Computed values

Within DFT (r2SCAN), Cs substituting for Ba in BaRh2Zn2 in I4/mmm (1 in 5) is found to have a substitution energy of 2.44 eV.